r2SCAN meta-GGA gives orthorhombic TbFeAl (Amm2, No. 38) (remark: 4f moments left out) a net moment of 0.00 μB/atom. In experiments on TbFeAl (MgZn2 type, P63/mmc), the saturation moment per atom is 2.15 μB.
r2SCAN meta-GGA gives the (112) surface of InAlSb2 (P-4m2) an adsorption energy of whole CH4 in r2SCAN of -0.09 eV.
r2SCAN meta-GGA predicts that the (101) facet of tetragonal KBa$_7$W$_8$O$_{32}$ (I-4, No. 82) has a surface energy of 0.52 J/m2.
r2SCAN meta-GGA gives tetragonal ScTi$_2$TaRu$_4$ (P4/mmm, No. 123) an energy of formation of -0.74 eV/atom.